transition-state theory on optB88-vdW//r2SCAN+rVV10 run on amorphous SiO₂ after drying, with exposed, strained Si and a free OH coverage of 1.4 per nm², reaction O-H* + PH3 → O-PH2* + H2, 1.45 nm² supercell, gas pressure 10 Pa (remark: r2SCAN+rVV10 missed its lab check on sticking probabilities; one patch of a glass that a learned potential made; other bonds change too; the slab has a lower form; with estimated vibrations) finished: log10 of the net rate per site in s⁻¹ at 150 °C, for this reaction in the absence of competing ones = -28.9, log10 of the net rate per site in s⁻¹ at 250 °C, for this reaction in the absence of competing ones = -23.4, log10 of the net rate per site in s⁻¹ at 350 °C, for this reaction in the absence of competing ones = -19.6, log10 of the net rate per site in s⁻¹ at 450 °C, for this reaction in the absence of competing ones = -16.8